Calculated properties

ordered Cd₀.₂Zn₀.₈O [Immm], uniaxially strained by +4.5% along [010]
functional: hybrid DFT (HSE06)
computed direct gap E_g,dir: 1.772 eV

C2 Ga1 Nb3 [P6₃/mmc]
functional: DFT (r2SCAN)
atomic volume: 13.3 Å^3/atom

L12 TiCo3 [Pm-3m], -3% biaxial strain in the (110) plane
functional: MVS
remark: doubtful
DOS within ~0.2 eV of E_F: 0.898 states/eV per atom
average v_F: 2.713 10⁵ m/s
spin polarization near the Fermi level: -90.55 %
largest single-site spin moment (m_max): 1.243 μ_B

C2 Si1 Zr1 [P3m1], biaxially strained by +0.75% in the (0001) plane
functional: HSE06@PBE
computed VBM–CBM gap: 1.03 eV